Simulation summary

Q: What does r2SCAN-L give for Ni3Ti-type TiPt<sub>3</sub>?
A: The N(E) within ~0.4 eV of E<sub>F</sub> is 0.565 states/eV per atom.

Task: estimate the GGA-PBEsol result for a Mn<sub>Ru</sub> center in V<sub>3</sub>Mo<sub>2</sub>Ru in P4/mmm (1 in 4).
Answer: a 3.004 angstrom, unit-cell edge length c 9.047 angstrom, doped-site bond distance d<sub>avg</sub>, averaged over the 8 nearest neighbours 2.568 angstrom and ΔV<sub>atom</sub>/V<sub>atom</sub> -0.842 %

Task: estimate the r2SCAN+rVV10 result for MgCo6P4 in P-6m2.
Answer: N(E) within ~0.4 eV of E<sub>F</sub> 0.537 states/eV per atom

Task: estimate the r2SCAN meta-GGA result for an In<sub>Ru</sub> center in B2 TiRu (1 in 16).
Answer: a 3.084 angstrom, doped-site bond distance d<sub>avg</sub>, averaged over the 8 nearest neighbours 2.752 angstrom and ΔV<sub>atom</sub>/V<sub>atom</sub> 1.643 %

Q: What does PBEsol+D3 give for a Hg<sub>B</sub> center in BN in F-43m (1 in 27) (remark: doubtful: the moment doesn't fit the electron count, so bands are partly filled on this k-mesh)?
A: The total magnetic moment per cell is 0.526 μB and the maximum local spin moment is 0.082 μB.

Task: estimate the HISS result for Hg<sub>2</sub>As<sub>3</sub>Br (110) in C2/c (12.1 Å film).
Answer: valence band maximum below the vacuum level 6.15 eV

Q: What does PET-MAD-S 1.6 (machine-learned potential) give for ordered MoSTe<sub>0.5</sub>Se<sub>0.5</sub> in Imm2?
A: The Debye temperature Θ<sub>D</sub> from the average sound velocity is 195.4 K.

Task: estimate the GGA-PBEsol result for TeSe<sub>5</sub> (100) in C2 (5.3 Å film).
Answer: valence band maximum below the vacuum level 5.81 eV

Q: What does r2SCAN meta-GGA give for Cu<sub>7</sub>In<sub>6</sub> in R-3m?
A: The a is 5.230 angstrom, the unit-cell edge length c is 27.17 angstrom, the ρ<sub>calc</sub> is 8.776 g/cc, the nearest-neighbor distance averaged over all atoms is 2.669 angstrom and the shortest nearest-neighbor distance is 2.553 angstrom.

Task: estimate the GGA-PBEsol result for La2NiCuGe2 in P-6m2.
Answer: V/N 21.0 Å³ per atom

Q: What does GGA-PBEsol give for ordered ScTe<sub>0.5</sub>Se<sub>0.5</sub> in P-6m2?
A: The ΔH<sub>f</sub> is -1.43 eV/atom.

Q: What does MS-PBEl give for ZnSb<sub>2</sub> (100) in P2<sub>1</sub>/c (9.8 Å film)?
A: The EA is 3.64 eV.

Task: estimate the r2SCAN meta-GGA result for Ni2CoRu3Si4 in P2/m (remark: doubtful: the cell and its end members may not have kept one structure).
Answer: excess enthalpy over a mechanical mixture of Pmma NiCo<sub>2</sub>Si<sub>2</sub> and Pmma NiRu<sub>2</sub>Si<sub>2</sub> -24.66 meV per atom

Q: What does HSE06 hybrid DFT give for a vanadium-for-selenium substitution (site 2 of 2) in β-SeO<sub>2</sub> (1 in 8) (remark: doubtful: it includes the strain energy of another functional's geometry)?
A: The substitution energy E<sub>sub</sub> is -5.40 eV.

Q: What does HSE06 hybrid DFT give for ordered Mg<sub>0.25</sub>Cd<sub>0.75</sub>Te in Pm?
A: The calculated widest gap in the density of states around E<sub>F</sub> is 1.904 eV and the calculated HOMO-LUMO energy gap ΔE<sub>HL</sub> is 1.904 eV.

Task: estimate the HSE06 hybrid DFT result for a Ba<sub>i</sub><sup>×</sup> center in Ba<sub>2</sub>Sr<sub>6</sub>Au in Fm-3m (36-atom cell, from the pure elements) (remark: doubtful: it includes the strain energy of another functional's geometry).
Answer: E<sub>form</sub> 1.96 eV